Computed values

| compound | symmetry | case | theory | strain energy [meV/atom] | half-trace of the in-plane stress tensor (compression negative) [GPa] |
|---|---|---|---|---|---|
| zirconium pentatelluride (ZrTe5) | Cmcm | (001) biaxial strain, ε = -2% | SCAN+rVV10 | 4.820 | -1.220 |